crystal, system, theory, remark, intrinsic coercive field from the path's steepest slope (forward) [MV/cm], intrinsic coercive field from the path's steepest slope (backward) [MV/cm]
polar orthorhombic (Pca21) Hf0.5Zr0.5O2 with Ge on 6.25% of the cation sites, "(111) film at +1% biaxial strain, one quasi-random Hf15Zr15Ge2O64 cell, uniform polarization reversal with the polar and spacer layers swapping roles", r²SCAN+rVV10, this method missed its lab check; another path to the same state is lower; real films switch at far lower fields, 9.4, 9.8
polar orthorhombic (Pca21) ZrO2 with Cr on 12.5% of the cation sites and compensating vacancies on 3.12% of the O sites, "stress-free, one quasi-random Zr28Cr4O62 cell, uniform polarization reversal with oxygen crossing the cation planes, through Pbcm", r²SCAN, the same calculation in r2SCAN+rVV10 missed its lab check; includes an atom's hop to another site; real films switch at far lower fields, 20.2, 21.6
polar orthorhombic (Pca21) ZrO2 with Gd on 6.25% of the cation sites and compensating vacancies on 1.56% of the O sites, "stress-free, one quasi-random Zr30Gd2O63 cell, uniform polarization reversal with the polar and spacer layers swapping roles", r²SCAN+rVV10, this method missed its lab check; real films switch at far lower fields, 4.9, 5.0
polar orthorhombic (Pca21) ZrO2 with Ce on 18.8% of the cation sites, "stress-free, one quasi-random Zr26Ce6O64 cell, uniform polarization reversal with oxygen crossing the cation planes, through Pbcm", r²SCAN, the same calculation in r2SCAN+rVV10 missed its lab check; real films switch at far lower fields, 12.7, 12.3
polar orthorhombic (Pca21) HfO2 with Ni on 6.25% of the cation sites and compensating vacancies on 3.12% of the O sites, "stress-free, one quasi-random Hf30Ni2O62 cell, uniform polarization reversal through the tetragonal structure", r²SCAN+rVV10, this method missed its lab check; the tetragonal structure is distorted; real films switch at far lower fields, 25.8, 16.4
wz-GaN with a cation-site Dy concentration of 8.33%, "stress-free, one quasi-random Ga44Dy4N48 cell, uniform polarization reversal through the layered hexagonal structure", GGA-PBEsol, the same calculation in r2SCAN+rVV10 missed its lab check; real films switch at far lower fields, 34.7, 34.8
polar orthorhombic (Pca21) ZrO2 with Sc on 6.25% of the cation sites and compensating vacancies on 1.56% of the O sites, "(111) film at 0% biaxial strain, one quasi-random Zr30Sc2O63 cell, uniform polarization reversal with the polar and spacer layers swapping roles", GGA-PBEsol, the same calculation in r2SCAN+rVV10 missed its lab check; real films switch at far lower fields, 8.4, 7.1
polar orthorhombic (Pca21) HfO2 with Te on 3.12% of the cation sites, "stress-free, one quasi-random Hf31TeO64 cell, uniform polarization reversal with the polar and spacer layers swapping roles", GGA-PBEsol, the same calculation in r2SCAN+rVV10 missed its lab check; real films switch at far lower fields, 16.0, 16.0
polar orthorhombic (Pca21) ZrO2 with Sr on 3.12% of the cation sites and compensating vacancies on 1.56% of the O sites, "(111) film at -1% biaxial strain, one quasi-random Zr31SrO63 cell, uniform polarization reversal with the polar and spacer layers swapping roles", GGA-PBEsol, the same calculation in r2SCAN+rVV10 missed its lab check; real films switch at far lower fields, 8.4, 5.6
wz-AlN with a cation-site Y concentration of 16.7%, "(0001) film at -2% biaxial strain, one quasi-random Al40Y8N48 cell, uniform polarization reversal through the layered hexagonal structure", LDA, the same calculation in r2SCAN+rVV10 missed its lab check; real films switch at far lower fields, 41.1, 40.6
"Hf0.5Zr0.5O2 (polar orthorhombic, No. 29) doped with Gd and Ta on 3.12% and 3.12% of the cation sites respectively", "stress-free, one quasi-random Hf15Zr15GdTaO64 cell, uniform polarization reversal with oxygen crossing the cation planes, through Pbcm", r²SCAN, the same calculation in r2SCAN+rVV10 missed its lab check; real films switch at far lower fields, 16.8, 17.1
polar orthorhombic (Pca21) ZrO2 with Mg on 3.12% of the cation sites and compensating vacancies on 1.56% of the O sites, "(111) film at 0% biaxial strain, one quasi-random Zr31MgO63 cell, uniform polarization reversal with oxygen crossing the cation planes, through Pbcm", LDA, the same calculation in r2SCAN+rVV10 missed its lab check; real films switch at far lower fields, 15.1, 14.4
polar orthorhombic (Pca21) HfO2 with Ce on 12.5% of the cation sites, "stress-free, one quasi-random Hf28Ce4O64 cell, uniform polarization reversal with oxygen crossing the cation planes, through Pbcm", LDA, the same calculation in r2SCAN+rVV10 missed its lab check; real films switch at far lower fields, 17.4, 17.0
wurtzite GaN with Lu on 41.7% of the cation sites, "stress-free, one quasi-random Ga28Lu20N48 cell, uniform polarization reversal through the layered hexagonal structure", r²SCAN, the same calculation in r2SCAN+rVV10 missed its lab check; real films switch at far lower fields, 17.9, 19.6
wurtzite GaN co-doped with Ca (25% of cation sites) and Si (25% of cation sites), "stress-free, one quasi-random Ga24Ca12Si12N48 cell, uniform polarization reversal through the layered hexagonal structure", GGA-PBEsol, the same calculation in r2SCAN+rVV10 missed its lab check; real films switch at far lower fields, 36.3, 44.0
polar orthorhombic (Pca21) HfO2 with Mg on 3.12% of the cation sites and compensating vacancies on 1.56% of the O sites, "(111) film at +1% biaxial strain, one quasi-random Hf31MgO63 cell, uniform polarization reversal with oxygen crossing the cation planes, through Pbcm", LDA, the same calculation in r2SCAN+rVV10 missed its lab check; real films switch at far lower fields, 20.5, 18.8
polar orthorhombic ZrO2 (Pca21) with clustered Ce dopants on 12.5% of the cation sites, "stress-free, Zr28Ce4O64 cell, uniform polarization reversal with oxygen crossing the cation planes, through Pbcm", r²SCAN+rVV10, this method missed its lab check; real films switch at far lower fields, 13.1, 13.1
wz-Al0.67Sc0.33N with a cation-site Gd concentration of 4.17%, "stress-free, one quasi-random Al30Sc16Gd2N48 cell, uniform polarization reversal through the layered hexagonal structure", r²SCAN+rVV10, this method missed its lab check; real films switch at far lower fields, 13.0, 13.8
polar orthorhombic (Pca21) ZrO2 with Ni on 9.38% of the cation sites and compensating vacancies on 4.69% of the O sites, "stress-free, one quasi-random Zr29Ni3O61 cell, uniform polarization reversal with oxygen crossing the cation planes, through Pbcm", r²SCAN+rVV10, this method missed its lab check; real films switch at far lower fields, 16.2, 10.0
polar orthorhombic (Pca21) Hf0.5Zr0.5O2, "(001) film at -3% biaxial strain, one quasi-random Hf16Zr16O64 cell, uniform polarization reversal through the tetragonal structure", LDA, the same calculation in r2SCAN+rVV10 missed its lab check; real films switch at far lower fields, 15.4, 15.4
polar orthorhombic (Pca21) HfO2 with Mg on 6.25% of the cation sites and compensating vacancies on 3.12% of the O sites, "stress-free, one quasi-random Hf30Mg2O62 cell, uniform polarization reversal with oxygen crossing the cation planes, through Pbcm", r²SCAN+rVV10, this method missed its lab check; real films switch at far lower fields, 22.4, 16.8
"polar orthorhombic (Pca21) ZrO2 with La on 3.12% of the cation sites, Y on 3.12% of the cation sites and compensating vacancies on 1.56% of the O sites", "stress-free, one quasi-random Zr30LaYO63 cell, uniform polarization reversal with oxygen crossing the cation planes, through Pbcm", GGA-PBEsol, the same calculation in r2SCAN+rVV10 missed its lab check; real films switch at far lower fields, 14.8, 15.1
polar orthorhombic (Pca21) Hf0.5Zr0.5O2 with Sc on 6.25% of the cation sites and compensating vacancies on 1.56% of the O sites, "(111) film at -2% biaxial strain, one quasi-random Hf15Zr15Sc2O63 cell, uniform polarization reversal through the tetragonal structure", GGA-PBEsol, the same calculation in r2SCAN+rVV10 missed its lab check; real films switch at far lower fields, 10.0, 8.8
"HfO2 (polar orthorhombic, No. 29) doped with Sc and Ta on 3.12% and 3.12% of the cation sites respectively", "stress-free, one quasi-random Hf30ScTaO64 cell, uniform polarization reversal through the tetragonal structure", r²SCAN+rVV10, this method missed its lab check; real films switch at far lower fields, 18.6, 19.9
polar orthorhombic (Pca21) ZrO2 with Si on 3.12% of the cation sites and uncompensated vacancies on 1.56% of the O sites, "stress-free, one quasi-random Zr31SiO63 cell, uniform polarization reversal with the polar and spacer layers swapping roles", r²SCAN+rVV10, this method missed its lab check; real films switch at far lower fields, 9.6, 5.6
polar orthorhombic (Pca21) Hf0.5Zr0.5O2 with Gd on 6.25% of the cation sites and compensating vacancies on 1.56% of the O sites, "(001) film at 0% biaxial strain, one quasi-random Hf15Zr15Gd2O63 cell, uniform polarization reversal with the polar and spacer layers swapping roles", LDA, the same calculation in r2SCAN+rVV10 missed its lab check; real films switch at far lower fields, 10.1, 6.5
polar orthorhombic (Pca21) ZrO2 with Al on 6.25% of the cation sites and compensating vacancies on 1.56% of the O sites, "(001) film at -1% biaxial strain, one quasi-random Zr30Al2O63 cell, uniform polarization reversal through the tetragonal structure", r²SCAN+rVV10, this method missed its lab check; real films switch at far lower fields, 10.2, 5.9
polar orthorhombic (Pca21) HfO2 with Ti on 12.5% of the cation sites, "stress-free, one quasi-random Hf28Ti4O64 cell, uniform polarization reversal through the tetragonal structure", LDA, the same calculation in r2SCAN+rVV10 missed its lab check; the tetragonal structure is distorted; real films switch at far lower fields, 15.6, 18.6
polar orthorhombic (space group No. 29) HfO2 co-substituted with Gd (6.25% of cation sites) and Si (3.12% of cation sites) plus compensating O-site vacancies (1.56% of O sites), "stress-free, one quasi-random Hf29Gd2SiO63 cell, uniform polarization reversal with oxygen crossing the cation planes, through Pbcm", LDA, the same calculation in r2SCAN+rVV10 missed its lab check; real films switch at far lower fields, 21.6, 21.1
wurtzite Al0.67Sc0.33N co-doped with Ca (2.08% of cation sites) and Hf (2.08% of cation sites), "stress-free, one quasi-random Al30Sc16HfCaN48 cell, uniform polarization reversal through the layered hexagonal structure", LDA, the same calculation in r2SCAN+rVV10 missed its lab check; real films switch at far lower fields, 7.3, 6.8
polar orthorhombic (Pca21) Hf0.5Zr0.5O2 with Ce on 6.25% of the cation sites, "(001) film at -1% biaxial strain, one quasi-random Hf15Zr15Ce2O64 cell, uniform polarization reversal through the tetragonal structure", GGA-PBEsol, the same calculation in r2SCAN+rVV10 missed its lab check; real films switch at far lower fields, 11.6, 11.1
polar orthorhombic (space group No. 29) ZrO2 co-substituted with Y (12.5% of cation sites) and Ti (6.25% of cation sites) plus compensating O-site vacancies (3.12% of O sites), "stress-free, one quasi-random Zr26Y4Ti2O62 cell, uniform polarization reversal with oxygen crossing the cation planes, through Pbcm", GGA-PBEsol, the same calculation in r2SCAN+rVV10 missed its lab check; the polar phase is strongly distorted; real films switch at far lower fields, 15.0, 20.8